| Formula | Symmetry | Case | Method | Remark | Result |
|---|---|---|---|---|---|
| acid hydrolysis by H3O⁺ of the Si–H bond of the silicon model cluster Si(SiH3)2F–H in water | - | 3 further explicit waters, etchant at 1 mol/L, associative path | r2SCAN-D4/SMD//B3LYP-D4 | this method missed its lab check; the change with temperature is unreliable; probably too high, as the hydronium must stay beside the bond | common logarithm of the transition-state theory (TST) rate per bond per second in 1 molar etchant at 80 °C -1.6; common logarithm of the transition-state theory (TST) rate per bond per second in 1 molar etchant at 160 °C -0.7 |
| NH2-functionalized α-cristobalite SiO2(101) (4.9 groups/nm²) | - | surface N atom (bonded to H and Si, and to Al of the adsorbate; 0.1 Å below the adsorbate-free surface's top heavy atom) beside the adsorbed product of the step N-H* + AlMe2(OiPr) → N-AlMe(OiPr)* + CH4, coverage 0.61 per nm² | r2SCAN+rVV10 | one of several forms of this termination; the surface is metastable, as it has a lower form; the product may have lower forms | N–H bond length 1.01 Å; N–Si bond length 1.68 Å; bond length between surface N and adsorbate Al 1.83 Å |
| diffusive transport of phosphorus along the Rh(111)/TiN(111) coincidence interface (TiN terminated by N) | - | matched at 16:13 surface cells, rotated by 13.9°, TiN strained by -0.4% and -0.4% | r2SCAN | this method missed its lab check; an idealized interface | energy of substitutional P above the most favourable P configuration there 0.00 eV; energy of the P_Rh–V_Rh pair relative to the most stable P state there 0.12 eV |
| H-covered InN(000-1) | - | reaction GaH(g) → GaH* (adsorption of a growth species), H on three top atoms in four, 1.30 nm² cell | HSE06-D3(BJ)//r2SCAN+rVV10 | not checked against measurements | adsorption energy E(surface + adsorbate) − E(surface) − E(free adsorbate) -1.72 eV |
| CMo | P-6m2, no. 187 | one added atom of gold, having taken the site of one C, which it pushed off | r2SCAN | - | q_Bader(Au) -0.57 e; local magnetic moment on Au 0 Bohr magnetons; trace of the relaxation volume tensor 22.4 Å^3; minimum Au-C distance 2.04 Å; minimum Au-Mo distance 2.36 Å |
| reaction Ir(EtCp)* → Ir(cyclo[C(CH2CH2)CHCHCHCH])* + H* on Ir(100) | - | - | RPBE//rev-vdW-DF2 | - | intrinsic activation energy of the surface step, from the adsorbed reactant 0.97 eV |
| β-Ga2O3 | C2/m, no. 12 | H-S pair (H_i–S_O), on the O site with 3 Ga neighbours at a mean 1.91 Å, net spin 1 μB at charge +2 and 0 μB at charge +1 | r2SCAN + one-dimensional multiphonon theory with HSE06 coupling | one charge is never the lowest (negative U); the pair isn't bound at some charges; the host also self-traps holes; from an extrapolated curve; the repulsion is overstated; such values missed their lab check badly, and real capture can be far faster | hole trapping cross-section at 300 K, direct multiphonon mechanism, trap charge +1 before capture 1.8e-22 cm² |
| AbbA BcA stacking of HfSSe (S-Hf-Se, bottom to top) on GaSe | - | sites lettered from the bottom, anions in capitals, strained to a common lattice | r2SCAN+rVV10 | not checked against measurements | calculated E_gap 1.07 eV |
| clean NiSi(010) slab (Miller indices referred to the Pnma cell with b shortest) | - | C atom (bonded to 3 C and Ru) of intact adsorbed Ru(EtCp)2, coverage 0.44 per nm² | r2SCAN+rVV10 | the thin slab distorts; the surface is metastable, as it has a lower form; partly dissociated, with a bond stretched by over 18% | C-C bond length (min) 1.42 Å; d_max(C–C) 1.49 Å; C–Ru bond length 2.30 Å; z − z(top heavy atom of the adsorbate-free surface) 3.3 Å |
| Zn2SnO4 (P4122) with Al on 12.5% of the Zn sites (3.1×10²¹ cm⁻³) | - | periodic array of neutral dopants, site beside 6 O, at the undoped r2SCAN lattice, no spin-orbit coupling | r2SCAN | the same calculation in HSE06 missed its lab check | calculated electron-induced band gap change in the pristine host (jellium model, equal carrier density) -0.042 eV; absorption-edge blueshift for the pristine host with as many added electrons and a uniform compensating background 1.892 eV; conductivity effective mass of the undoped host with an equal electron concentration in jellium 0.585 mₑ; unscreened ħω_p (undoped host, same electron count, jellium background) 2.70 eV |
| bixbyite In2O3 | Ia-3, no. 206 | H-C pair (H_i–C_O), charge 0, spin 1/2, about C1 symmetry, nucleus: In with 5 O at 2.14 to 2.22 Å and 1 C at 2.40 Å, 2.4 Å from the atom with the most spin | PBEsol on HSE06 geometries | this charge is never the stable one; the isotropic part lacks core polarization | ¹¹⁵In isotropic hyperfine constant -20.2 MHz; ¹¹⁵In dipolar hyperfine coupling T (A∥ = A_iso + 2T) 7.54 MHz |
| Si | P6_3/mmc, no. 194 | hexagonal-diamond structure, in tension along [2-1-10], other stresses relaxed | PBEsol | - | true stress σ at a tensile strain of 1% 1.62 GPa; true stress σ at a tensile strain of 2.5% 3.92 GPa; true stress σ at a tensile strain of 5% 7.32 GPa; true stress σ at a tensile strain of 7.5% 10.1 GPa; true stress σ at a tensile strain of 10% 12.5 GPa; true stress σ at a tensile strain of 12.5% 14.7 GPa |
| fragmentation of cyclo[CH(SiI)CHCHCHCH] into Cp and SiI (all species adsorbed) on the (210) plane of HfSi (Si termination, axes ordered b < c < a) | - | - | optB88-vdW//rev-vdW-DF2 | not checked against measurements | reaction energy relative to isolated adsorbed species, without coadsorbate interactions -0.31 eV |
| AlSb | F-43m, no. 216 | brittle cleavage parallel to the (100) crystallographic plane | r2SCAN | this method missed its lab check; the clean faces are a reconstruction, which may need heat to form; may depend on the slab's thickness; leaves out plastic flow and lattice trapping | lowest mode-I Griffith critical stress intensity KG among all crack-front directions 0.38 MPa m^0.5; maximum Griffith mode-I fracture toughness over crack-front directions 0.387 MPa m^0.5 |
| ordered Mg0.125Zn0.875Se | F-43m, no. 216 | substitutional Pd impurity at the Mg site, an ordered alloy | r2SCAN | - | Pd–Se nearest-neighbour bond length for charge 0 2.51 Å; off-center displacement of Pd (charge state 0) 0.13 Å; Pd–Se nearest-neighbour bond length for charge -1 2.50 Å; off-center displacement of Pd (charge state -1) 0.08 Å |
| amorphous oxide with a metal composition of In:Ga:Zn = 3:1:2 | - | In atom (with a share of the trapped electrons; neighbours O at 2.11, 2.20, 2.21 and 2.27 Å; nearest metal In at 3.02 Å; 3.26 Å from the defect) at interstitial H (charge -1; as a hydroxyl; nearest metals Zn at 2.4 Å, Zn at 2.5 Å, Ga at 2.9 Å, Ga at 3.2 Å and In at 3.3 Å) | r2SCAN | such values missed their lab check, which had only other elements; a learned potential made the glass; it may ionize in a larger cell; metals trap two of the electrons, and in HSE06 such forms are almost never as stable as charge +1; includes a lasting rearrangement of the glass | ¹¹⁵In quadrupolar coupling constant C_Q 293 MHz; electric field gradient asymmetry parameter 0.39 |
| 3-layer stack of WSi2N4 in AbBcBbA BaAcAaB AbBcBbA stacking | - | sites lettered from the bottom, anions in capitals | optB86b-vdW | not checked against measurements; this method probably binds layers somewhat too strongly | per-interface interlayer cohesive energy 30.07 meV/Å² |
| restructured form of adsorbate-free C54-TiSi2(001) after adsorbing 0.6 Br per nm² | - | reaction HBr(g) → Br(surface) + 1/2 H2(g), 1.57 nm² cell | rev-vdW-DF2//r2SCAN+rVV10 | not checked against measurements; a rebuilt layer, which a real surface needn't reach | average reaction energy from zero to this coverage -1.82 eV |
| Co interface diffusion at the Cu(111) ∥ α-quartz SiO2(0001) CSL interface (O-terminated) | - | matched at 4:1 surface cells, rotated by 0°, SiO2 strained by 2.8% and 2.8% | r2SCAN | this method missed its lab check; an idealized interface | energy of substitutional Co above the most favourable Co configuration there 0.00 eV; energy of the Co_Cu–V_Cu pair relative to the most stable Co state there 0.19 eV; relative stability of the Co interstitial/interstitialcy (energy above the lowest-energy Co state there) 0.44 eV |
| aqueous cleavage of the Si-O bond of Si(C(CH3)3)(OH)2-OSiH3 (a cluster model of a low-k film or a silane's monolayer) by water | - | 3 further explicit waters, in pure water, associative path | PBE0-D3(BJ)/SMD//B3LYP-D4 | this method missed its lab check | G(reactant complex) − G(separated reactants) at 25 °C 6.6 kJ/mol; Gibbs free energy of the intermediate (adduct) relative to the separated reactants at 25 °C 115.3 kJ/mol; free energy of the product complex with respect to the isolated reactants at 25 °C 21.6 kJ/mol |
| tetragonal O2Zr | - | substitutional La impurity at the Zr site, in the growth that favours it most, with chemical potentials relative to the elements of -8.09 eV for La and -8.96 eV for Zr | r2SCAN with HSE06 band edges | not checked against measurements | defect formation energy of the +1 charge state for EF at the valence band edge 1.02 eV |
| β-Si3N4(10-10) with 1.5 HBr/nm² adsorbed on the bare surface | - | 1.32 nm² cell | r2SCAN+rVV10 | a rebuilt layer, which a real surface needn't reach; from a provisional projection | mean ICOHP per Br-Si bond, added Br with 1 Si neighbors -6.99 eV; mean ICOBI per Br–Si bond, added Br with 1 Si neighbors 0.91 |
| [Cr(C2H6NO)(H2O)4]²⁺(aq) | - | octahedral, quartet, ligand bound by 1 alcohol O and 1 amine N; ligand, in any protonation state: ethanolamine | ωB97M-V/SMD//B3LYP-D4 with 12 explicit outer waters | - | total IAO charge on the outer water molecules 0.51 e |
| hydroxyl-covered monoclinic HfO2(-111) with OH densities of 2.3 nm⁻² (terminal) and 2.3 nm⁻² (bridging) | - | surface O atom (bonded to 3 Hf, and to Hf of the adsorbate; 1.2 Å below the adsorbate-free surface's top heavy atom) beside intact adsorbed Hf(OiPr)4, coverage 0.57 per nm² | r2SCAN on r2SCAN+rVV10 geometries | - | ground-state Bader charge of O -1.35 e; Bader atomic charge q(O) in the core-hole final state, hole charge counted -0.82 e |
| amorphous GaZnO_x (Ga/Zn = 1/5) | - | O atom (bonded to 4 Zn at 1.93 to 2.03 Å), defect-free, quenched sample 7 | HSE06 on r2SCAN geometries | such values missed their lab check; a learned potential made the glass | ¹⁷O quadrupolar coupling constant C_Q -1.89 MHz |
| amorphous InZnO_x (In/Zn = 1/1) | - | O atom (bonded to 1 In and 3 Zn at 1.89 to 2.21 Å), defect-free, quenched sample 5 | r2SCAN | such values missed their lab check; a learned potential made the glass | ¹⁷O quadrupolar coupling constant C_Q 2.39 MHz; electric field gradient asymmetry parameter 0.33 |
| Ga dangling bond back-bonded to three N atoms near the interface of SiO2 on the polar faces of Al0.25Ga0.75N | - | 0.6 Å into the Al0.25Ga0.75N from interface 1, the metal face, (0001), of Al0.25Ga0.75N against SiO2, total charge 0, reaction: among the atoms of Ga• + HCl, a step that breaks Ga-Cl, Ga-H, Ga-O and Cl-H and forms Al-Cl and O-H | RPBE + transition-state theory with a kT/h prefactor | one path at one site in one model; a more direct path may be much lower; may include a change elsewhere in the stack; not checked against measurements | log10 of the ZPE-corrected reverse rate constant in s⁻¹ at 125 °C 1.1; log10 of the ZPE-corrected reverse rate constant in s⁻¹ at 400 °C 6.2 |
| bare Cu(111) | - | one impact of a neutral 25 eV Cl atom, incident along the normal, on a line that passes 0.71 Å from Cu at the top and 1.90 Å from Cu at the top, slab at 0 K, depths below the host's highest atom, negative above it | r2SCAN molecular dynamics | one trajectory, not a mean | net potential-energy increase ΔEp after 511.8 fs 5.69 eV |
| heavily V-doped ZnO (P6₃mc) at a doping level of 5.9×10²⁰ cm⁻³ (1.39% of Zn replaced) | - | periodic array of neutral dopants, at the undoped r2SCAN lattice, no spin-orbit coupling | r2SCAN | the same calculation in HSE06 missed its lab check | rigid-band blue shift of the absorption edge of the undoped host at the same electron density 0.956 eV; Drude effective mass of the dopant-free host with as many conduction electrons, modelled with rigid bands 0.395 mₑ; rigid-band unscreened plasma energy of the pristine host at equal electron density 1.43 eV |
| gas-phase ligand metathesis V(N(CH3)2)4 + SiH2Cl2 ⟶ V(N(CH3)2)3Cl + SiH2ClN(CH3)2 | - | - | ωB97X-D3(BJ) | - | Δ‡S at 298 K and 1 bar (doublet PES, referenced to separated reactants) -205.5 J/(mol K); change in zero-point energy on going from the free reactants to the doublet transition state 12.8 kJ/mol |
| substitutional La on the Hf site with a paired O vacancy at the 180° domain boundary on the (100) plane in polar Pca2₁ HfO2 | - | with the tetragonal pattern reversed and the polar layers in register, charge +1, defect at (0, 0, 0) and (-0.25, -0.25, 0.25) of the non-polar parent's cell, 3-fold O site, one defect per 51 Å² of wall, wall moving with oxygen crossing the cation plane | PBEsol on r2SCAN+rVV10 geometries | not checked against measurements | Eb of the pristine domain wall (same wall area) 0.103 eV |
| amorphous In-Ga-Zn oxide (In:Ga:Zn = 3:1:1) | - | O atom (bonded to 1 In and 2 Ga at 1.83 to 2.11 Å), defect-free, quenched sample 5 | r2SCAN | such values missed their lab check; a learned potential made the glass | ¹⁷O quadrupolar coupling constant C_Q 4.76 MHz; electric field gradient asymmetry parameter 0.82 |